1. α-cristobalite SiO2(101) with a single-silanol density of 4.9 nm⁻², band of the Si-O stretch of OH bonded to Mo and Si (one mode per cell) at the reacting site after the step O-MoOCl3* + H → O-MoOCl2* + HCl (earlier: MoOCl4 binds at O-H and loses Cl as HCl), computational cell 1.6 nm² in area: GGA-PBEsol (remark: not checked against measurements; the product may have lower forms; less sure, as it couples to atoms that were held) per-cell infrared absorption intensity for light polarized normal to the surface 25 km/mol